Task: estimate the PBEsol result for CaHgBi (F-43m) (on the lattice of CaAuBi).
Answer: lowest optical phonon at the zone centre (negative if imaginary) 105.9 cm⁻¹

Task: estimate the MACE-MPA-0 (machine-learned potential) result for RbK₂Mn₂F₇ (#139) ((001) biaxial strain, ε = +1.5%) (remark: not the ground state).
Answer: lowest optical phonon at the zone centre (negative if imaginary) 57.28 cm⁻¹